Computed values

non-crystalline In$_2$O$_3$, O atom (bonded to 4 In; 3.56 Å from the defect) at interstitial H (charge -1; as a hydroxyl; nearest metals In at 2.6 Å, In at 2.7 Å, In at 2.8 Å, In at 3.5 Å and In at 3.6 Å) by LAK on r²SCAN geometries (remark: such values missed their lab check; a learned potential made the glass; the structure isn't a minimum in HSE06; it may ionize in a larger cell; metals trap two of the electrons, and in HSE06 such forms are almost never as stable as charge +1; includes a lasting rearrangement of the glass) => quadrupole coupling C_Q of ¹⁷O 2.41 MHz
amorphous In-Ga-Zn oxide (In:Ga:Zn = 10:1:1), O atom (bonded to 3 In; 2.80 Å from the defect) at an O vacancy holding one H (charge -1; as H on metal; the missing O was bonded to 4 In; nearest metals In at 2.0 Å, In at 2.4 Å, Zn at 2.6 Å, In at 2.8 Å and In at 2.8 Å) by LAK on r²SCAN geometries (remark: such values missed their lab check; a learned potential made the glass; it may ionize in a larger cell; metals trap two of the electrons, and in HSE06 such forms are almost never as stable as charge +1; includes a lasting rearrangement of the glass) => quadrupole coupling C_Q of ¹⁷O 3.37 MHz
amorphous indium-gallium oxide (2:1 In:Ga), O atom (bonded to 1 In and 2 Ga; 2.56 Å from the defect) at an O vacancy holding two H (charge 0; as two H on metals; the missing O was bonded to 4 In; nearest metals In at 2.2 Å, In at 2.2 Å, In at 2.3 Å, In at 2.4 Å and Ga at 3.7 Å) by r²SCAN (remark: such values missed their lab check; a learned potential made the glass) => quadrupole coupling C_Q of ¹⁷O 5.20 MHz, field-gradient asymmetry η 0.27
In-Ga-Zn oxide (amorphous, 2:3:1 metal atomic ratio), O atom (bonded to 2 In and 2 Ga at 1.88 to 2.61 Å), quenched sample no. 7, free of defects by r²SCAN with semicore states (remark: such values missed their lab check; a learned potential made the glass) => quadrupole coupling C_Q of ¹⁷O 4.58 MHz